Computed values

Q: What does a mean-field microkinetic model on RPBE//rev-vdW-DF2 (worse than guessing on published processes) give for thermal ALD of HfSi on Si-terminated HfSi(210) (axes b < c < a) from HfCpCl3, then Si2Cl6, then H2 (doses: 10 Pa for 2 s then 100 Pa for 10 s then 100 Pa for 10 s, with 5 s purges) (remark: this model missed its lab check; the model has no sink for the precursor's carbon, so any that stays limits growth; some by-products' volatility is assumed; no growth of HfSi; that may be false, as this functional puts deposition too far uphill)?
A: The net Hf growth per cycle at 100 °C is 0.00 atoms/nm², the net Si growth per cycle at 100 °C is 0.00 atoms/nm², the net Hf growth per cycle at 200 °C is 0.00 atoms/nm², the net Si growth per cycle at 200 °C is 0.00 atoms/nm², the net Hf growth per cycle at 300 °C is 0.00 atoms/nm² and the net Si growth per cycle at 300 °C is 0.00 atoms/nm².